Calculated properties

When a (110) slab of β′-AuZn (11.2 Å slab) is calculated with WC, the electronic density of states near the Fermi level (within about 0.2 eV) is 0.250 states/eV per atom.
We ran PBEsol on a (010) slab of Mo2Si8TaW in Cmm2, orthorhombic (3.9 Å slab) and found that its electronic density of states near the Fermi level (within about 0.2 eV) is 1.120 states/eV per atom.
When a (100) slab of Ge2Pd2Sr in I4/mmm, tetragonal (4.4 Å slab) is calculated with PBEsol, the electronic density of states near the Fermi level (within about 0.2 eV) is 0.621 states/eV per atom.
When the (11-20) surface of PtCoO2 in R-3m (5.6 Å film) is calculated with PBEsol, the electronic density of states near the Fermi level (within about 0.2 eV) is 0.647 states/eV per atom.
When a (11-20) slab of InS2Ta in P-6m2, hexagonal (8.3 Å slab) is calculated with PBE (remark: doubtful), the electronic density of states near the Fermi level (within about 0.2 eV) is 0.571 states/eV per atom.
When a (001) slab of Ni2RuSi6 in Immm, orthorhombic (17.5 Å slab) is calculated with r2SCAN, the electronic density of states near the Fermi level (within about 0.2 eV) is 0.374 states/eV per atom.
We ran revPBE on Si4TiV in Amm2, orthorhombic and found that its electronic density of states near the Fermi level (within about 0.2 eV) is 0.541 states/eV per atom.
We ran PBE+D3(BJ) on a (10-10) slab of Au5CuSn6 in P-3m1, trigonal (7.5 Å slab) (remark: doubtful) and found that its electronic density of states near the Fermi level (within about 0.2 eV) is 0.565 states/eV per atom.
When NiSi2 in Fm-3m is calculated with RPBE, the electronic density of states near the Fermi level (within about 0.2 eV) is 0.294 states/eV per atom and the average v_F is 6.550 10⁵ m/s.
When AsMnO3 in R3m, rhombohedral is calculated with PBEsol, the electronic density of states near the Fermi level (within about 0.2 eV) is 0.153 states/eV per atom, the spin polarisation near the Fermi level is 100 % and the largest single-site spin moment (m_max) is 3.660 Bohr magnetons.
When a (001) film of K (about 8 Å thick, with Cs for the outermost K) is calculated with PBEsol (remark: doubtful), the electronic density of states near the Fermi level (within about 0.2 eV) is 1.156 states/eV per atom.
When a (111) slab of vacancy-ordered double perovskite Cl6Cs2W in Fm-3m, cubic (18.3 Å slab) is calculated with r2SCAN (remark: doubtful: the average over energy may be far from the value at the Fermi level itself, and can even change the other way), the electronic density of states near the Fermi level (within about 0.2 eV) is 1.519 states/eV per atom.
When RuNiGe2 in P21 is calculated with PBE (remark: doubtful), the electronic density of states near the Fermi level (within about 0.2 eV) is 0.208 states/eV per atom.
When Mn3Sn in P63/mmc is calculated with PBEsol (remark: doubtful), the electronic density of states near the Fermi level (within about 0.2 eV) is 0.975 states/eV per atom and the spin polarisation near the Fermi level is 17.75 %.
We ran PBE on a (110) slab of B2 AlRu (6.3 Å slab) and found that its electronic density of states near the Fermi level (within about 0.2 eV) is 0.889 states/eV per atom.
When Al4Ni3Pt in Cmmm, orthorhombic is calculated with PBE, the electronic density of states near the Fermi level (within about 0.2 eV) is 0.400 states/eV per atom.
When a (001) thin film of Mg2Zn (ca. 14 Å thick, outermost magnesium exchanged for silver) is calculated with PBEsol (remark: doubtful), the electronic density of states near the Fermi level (within about 0.2 eV) is 0.400 states/eV per atom.
When a (0001) slab of D019 CdMg3 (10.2 Å slab) is calculated with RPBE, the electronic density of states near the Fermi level (within about 0.2 eV) is 0.491 states/eV per atom.
When AlLi2Pd in F-43m, cubic is calculated with r2SCAN, the electronic density of states near the Fermi level (within about 0.2 eV) is 0.354 states/eV per atom and the average v_F is 8.872 10⁵ m/s.
When a (110) slab of delta-H2Ti (13.9 Å slab) is calculated with WC, the electronic density of states near the Fermi level (within about 0.2 eV) is 0.539 states/eV per atom.
When a (001) slab of C49 Si2Zr (7.4 Å slab) is calculated with LDA, the electronic density of states near the Fermi level (within about 0.2 eV) is 0.407 states/eV per atom.
We ran LDA on a (111) thin film of Fe (ca. 8 Å thick, outermost iron exchanged for silver) and found that its electronic density of states near the Fermi level (within about 0.2 eV) is 0.679 states/eV per atom, its spin polarisation near the Fermi level is -47.68 % and its largest single-site spin moment (m_max) is 2.746 Bohr magnetons.
When a (0001) slab of hcp Cd (10.6 Å slab) is calculated with PBEsol (remark: doubtful), the electronic density of states near the Fermi level (within about 0.2 eV) is 0.205 states/eV per atom.
We ran PBE+SOC on a (001) slab of rock-salt LaTe (19.5 Å slab) and found that its electronic density of states near the Fermi level (within about 0.2 eV) is 0.767 states/eV per atom.